Task: estimate the harmonic transition-state theory on optB88-vdW//rev-vdW-DF2 result for the surface reaction NH3_ads → NH2_ads + H_ads on Ru(0001) with 11.8 × 10¹⁴ cm⁻² of preadsorbed F (surface cell area 1.02 nm²) (remark: the same calculation in rev-vdW-DF2 missed its lab check on clean surfaces' barriers; the barrier may be too high, as the path starts above the reactants' lowest state).
Answer: log10 of the forward rate constant in s⁻¹ (200 °C) -13.8, log10 of the forward rate constant in s⁻¹ (300 °C) -9.2, log10 of the forward rate constant in s⁻¹ (400 °C) -6.0, log10 of the backward rate constant in s⁻¹ (300 °C, per site at unit coverages) 6.1 and log10 of the reaction probability per collision from the gas (300 °C, if the layer doesn't block it) -7.7

Task: estimate the r2SCAN+rVV10 result for the reaction Ge-H* + WF6 → Ge-WF5* + HF (ligand exchange on a hydrogen-ended surface) on Ge(111):H with one H bonded to each outermost Ge (1.25 nm² surface cell).
Answer: zero-point correction to the activation barrier (from the adsorbed state) -0.01 eV, zero-point correction to the transition-state energy (relative to the separated reactants) -0.05 eV, zero-point correction to the adsorption energy before reaction -0.03 eV and zero-point correction to the reaction energy (from the separated reactants to the separated products) 0.00 eV

Task: estimate the RPBE//r2SCAN+rVV10 result for the reaction Li* + F* + Htfac(g) → Li vacancy + Li(tfac)(g) + HF(g) (tfac = trifluoroacetylacetonate) at a top Li atom (originally bonded to 5 F) on LiF(100) (1.18 nm² cell) (remark: r2SCAN+rVV10 missed its lab check on which materials etch).
Answer: overall reaction energy per atom removed 2.45 eV

Q: What does rev-vdW-DF2 give for dissociation of adsorbed Si2H6 into SiH3SiH2* and H* on Si-terminated MoSi2(112) (tetragonal phase) bearing 2.4 (CH3)3CN per nm² (surface cell area 1.65 nm²) (remark: not checked against measurements)?
A: The reaction energy (each species adsorbed separately) is -0.79 eV.

Q: What does r2SCAN meta-GGA give for a Ga atom (bonded to 4 O; 3.83 Å from the defect) at interstitial H (charge -1; as a hydroxyl; nearest metals In at 2.5 Å, In at 2.6 Å, Ga at 2.6 Å, In at 2.6 Å and In at 2.8 Å) in amorphous multicomponent oxide with In, Ga and Zn cations in a mole ratio of 3:2:1 (remark: not checked against measurements; a learned potential made the glass; it may ionize in a larger cell; metals trap two of the electrons, and in HSE06 such forms are almost never as stable as charge +1; without the cell's charged background, about 0.2 eV higher per unit of positive charge; with the core hole its sign may differ)?
A: The initial-state Ga 1s binding-energy shift (relative to its element's mean in the defect-free film) is 0.20 eV and the initial-state Ga 1s binding-energy shift (relative to the same atom without the defect) is 0.02 eV.

Task: estimate the HSE06 hybrid DFT result for a Cu dopant on a Zn site next to a Li dopant on a Zn site (CuZn–LiZn) in O1 Zn1 (charge 0, spin 1, about Cs symmetry, nucleus: Li with 4 O at 1.93 to 2.17 Å, part of the defect, 3.19 Å from the atom with the most spin).
Answer: principal ⁷Li hyperfine value (smallest in size) -0.78 MHz, principal ⁷Li hyperfine value (middle in size) -1.24 MHz and principal ⁷Li hyperfine value (largest in size) 1.65 MHz

Task: estimate the harmonic transition-state theory on RPBE//rev-vdW-DF2 result for the reaction HCOOH* → HCOO* + H* on Mo(110) precovered with 4.5 N(CH3)2 per nm² (1.12 nm² cell) (remark: the barrier may be too high, as the path starts above the reactants' lowest state; the layer rearranges into a higher form than its reference, and a lower one may exist; any barrier to entering the layer is left out).
Answer: log10 of the reaction probability per collision from the gas (300 °C, if the layer doesn't block it) -8.4

Q: What does harmonic transition-state theory on rev-vdW-DF2 give for Si3H8* → SiH3SiH2* + SiH3* on Si-terminated NiSi2(111) with 15.6 preadsorbed Si atoms/nm² (surface cell area 1.15 nm²) (remark: this method missed its lab check on clean surfaces' barriers)?
A: The log10 of the forward rate constant in s⁻¹ (200 °C) is 1.2, the log10 of the forward rate constant in s⁻¹ (300 °C) is 3.1, the log10 of the forward rate constant in s⁻¹ (400 °C) is 4.4 and the log10 of the reaction probability per collision from the gas (300 °C) is -9.7.

Q: What does LC-ωPBE-D3(BJ)/SMD//B3LYP-D4 give for H3PO4-promoted Si–O bond cleavage by water in the gallium silicate cluster SiF3-OGa(OH)2(H2O) in aqueous solution (1 M etchant, 3 more waters treated explicitly, associative channel) (remark: this method missed its lab check; the change with temperature is unreliable; the vibrations don't confirm a saddle; the metal has fewer neighbors than in many solids, so may react far more easily than its film; the metal may hold too few waters; forms with a further bridge, which can be much lower, were left out)?
A: The log10 of the Eyring rate per bond in s⁻¹ (80 °C, 1 mol/L of etchant) is 7.1 and the log10 of the Eyring rate per bond in s⁻¹ (160 °C, 1 mol/L of etchant) is 6.8.

Task: estimate the PBEsol ΔSCF on r2SCAN+rVV10 geometries result for a P atom (bonded to 3 Cl, and to Ti of the surface) of intact adsorbed PCl3 on clean C54-TiSi2(001) slab (θ = 0.64 nm⁻²) (remark: not checked against measurements; the thin slab distorts; the surface is metastable, as it has a lower form; at best metastable, as a reacted form is lower).
Answer: core-level P 2p3/2 binding-energy shift (relative to P bonded to 3 Cl in gaseous PCl3, after adding the adsorbate-free surface's work function) -4.01 eV

Task: estimate the harmonic transition-state theory on RPBE//rev-vdW-DF2 result for *Al(C2H5)2 + *Ti(CH3)Cl3 → *Al(C2H5)2Cl + *Ti(CH3)Cl2 on Al-terminated Al3Ti(110) (remark: further bonds break past the saddle).
Answer: log10 of the forward rate constant in s⁻¹ (200 °C, per site at unit coverages) 5.3, log10 of the forward rate constant in s⁻¹ (300 °C, per site at unit coverages) 6.5, log10 of the forward rate constant in s⁻¹ (400 °C, per site at unit coverages) 7.4 and log10 of the backward rate constant in s⁻¹ (300 °C, per site at unit coverages) 8.7

Q: What does rev-vdW-DF2 give for the band of the symmetric N-H stretch of hydrogen-bonded NH2 bonded to Ru and Si (one mode per cell) at the reacting site after the step Ru(chd)(CO)3 → Ru(chd)(CO)2* + CO (chd = 1,3-cyclohexadiene) on β-Si3N4(0001) covered with NH2 (6.0 nm⁻²) and NH (6.0 nm⁻²) (cell area 1.5 nm²) (remark: not checked against measurements; the product may have lower forms)?
A: The infrared intensity (per cell, field normal to the surface) is 15 km/mol.